Task: estimate the DFT (r2SCAN) result for rhombohedral YScO₂ (022̄1) (R3̄m, No. 166).
Answer: specific surface energy 1.09 J m-2

Task: estimate the r2SCAN+U result for elpasolite K₂NaCrF₆ (110).
Answer: IP 5.83 eV